## wurtzite gallium phosphide
r2SCAN meta-GGA results
dω/dP of the highest-frequency phonon: 5.4 cm-1/GPa
Grüneisen parameter of the highest-frequency mode: 1.26
minimum phonon Gruneisen parameter with a low-frequency cutoff of 50 cm-1: -1.0
modulus of volume elasticity: 87 GPa
observed: GaP (zincblende, F-43m): bulk modulus 88.7 GPa

## BaLa2Ta2N6 [I4/mmm, #139]
r2SCAN meta-GGA results
volume: 16 A^3/atom

## bismuth tellurochloride (BiTeCl) [P6_3mc, #186]
HSE06 with spin–orbit coupling results
equilibrium electron-hole pair density of the undoped crystal at 600 K: 1.2e+16 cm^-3
equilibrium electron-hole pair density of the undoped crystal at 900 K: 2.8e+17 cm^-3

## GeTa2O6 [Cc, #9], for T = 600 K
r2SCAN meta-GGA results
phonon frequency at 50% of cumulative κ_lat (grain size 100 nm): 60 cm^-1
phonon frequency at 90% of cumulative κ_lat (grain size 100 nm): 322 cm^-1